Within DFT (r2SCAN), Bi2Mg2Sr [I4/mmm] (+2% biaxial strain in the (001) plane) is found to have a lowest optical phonon at the zone centre (negative if imaginary) of 37.58 cm⁻¹. Ni2W [P6/mmm] was studied in WC, where its lowest optical phonon at the zone centre (negative if imaginary) equals 116.5 cm⁻¹.